Computed values

Within r²SCAN, MgRh₃B [Pm3̄m] is found to have a nearest-neighbour bond length d(Rh–B) of 2.04 Å and a nearest-neighbour bond length d(Mg–Rh) of 2.88 Å.